Calculations on interstitial molecular N2 in low-density amorphous InGaZnO4 (ρ = 5.53 g/cm³) (mean over sites beside voids, Fermi level at the conduction band minimum, against N2 gas) with HSE06 (relaxed in HSE06) (remark: a learned potential made the glass; not checked against measurements; without dispersion) yield a formation energy in charge state 0 of 0.59 eV. Calculations on the reaction SiHCl(g) + H* → SiH2Cl* (insertion in a surface bond) at a surface Ge atom next to Si on H-terminated Si(001)-(2×1) (2.36 nm² cell) with transition-state theory on HSE06-D3(BJ)//r²SCAN+rVV10 (remark: not checked against measurements; a lower path may exist) yield a log10 of the number of barrier crossings per second per free site from the gas at 1 Torr, 1000 °C of 4.5, a log10 of the rate constant in s⁻¹ from the adsorbed state at 400 °C of 10.4, a log10 of the rate constant in s⁻¹ from the adsorbed state at 600 °C of 11.0, a log10 of the rate constant in s⁻¹ from the adsorbed state at 800 °C of 11.3 and a log10 of the rate constant in s⁻¹ from the adsorbed state at 1000 °C of 11.6.